First-principles data

Task: estimate the CCSD(T)//ωB97X-D3(BJ) result for the gas-phase ion-pair formation e⁻ + CrOCl4 → CrOCl3⁺ + Cl⁻ + e⁻ (remark: not checked against measurements; some of this molecule's thresholds have a large triples correction).
Answer: thermochemical threshold energy at 0 K 6.65 eV

Task: estimate the r2SCAN-D4//ωB97X-D3(BJ) result for the gas-phase dissociative ionization e⁻ + HfCl(NMe2)2 → HfCl(NMe2) + NMe2⁺ (rearranged) + 2 e⁻ (remark: not checked against measurements; the spin-orbit correction may lower a closed shell slightly too much).
Answer: thermochemical threshold energy at 0 K 9.95 eV

Q: What does r2SCAN-D4//ωB97X-D3(BJ) give for the gas-phase dissociative electron attachment e⁻ + Ni(vtms)(CO)3 → Ni(CO)3⁻ + SiMe3(vinyl) (vtms: vinyltrimethylsilane) (remark: not checked against measurements)?
A: The thermochemical threshold energy at 0 K is -0.48 eV.

Q: What does B2GP-PLYP-D3(BJ)//ωB97X-D3(BJ) give for the gas-phase dissociative electron attachment e⁻ + MgH(NEt2) → MgH⁻ + NEt2 (remark: not checked against measurements)?
A: The thermochemical threshold energy at 0 K is 2.36 eV.